| Crystal | System | Method | Minimum Ru-Rh distance [Å] | min. Ru-Ru interatomic distance, d_min [Å] | QTAIM (Bader) atomic charge of the Ru solute [e] | Additional expansion perpendicular to the boundary plane vs. the clean boundary [Å] |
|---|---|---|---|---|---|---|
| Ru at the Σ9 (114)[11̄0] symmetric tilt grain boundary in fcc Rh | sitting substitutionally on Rh positions, solute excess counted as 3.26 solute atoms per nm² | r2SCAN meta-GGA | 2.53 | 2.69 | 0.22 | -0.02 |